HSE06 predicts that a (010)-oriented surface of RbNa5As2 (space group Immm, #71) (d_slab = 13.4 Å) has a nearest-neighbor distance averaged over all atoms of 2.997 Å, a slab thickness between the outermost nuclei of 11.90 Å and a minimum atomic pair distance r_min of 2.828 Å.
PBEsol predicts that a (100) film of SrAuBi2 (about 7 Å thick (on the ordered crystal's own axes), with Ba for the outermost Sr) has a nearest-neighbor distance averaged over all atoms of 3.088 Å, a height difference Δz between the highest and lowest atoms of 5.583 Å and a shortest interatomic distance between a substituted site and the remainder of the film of 3.359 Å.